Calculated properties

HSE06@PBE gives ordered Ga0.5Al0.5N [P3m1, #156] (+1.6% biaxial strain in the (0001) plane) a computed Eg of 3.82 eV. DFT-PBE gives In2AlNP2 [P3m1] a bulk modulus B of 78 GPa.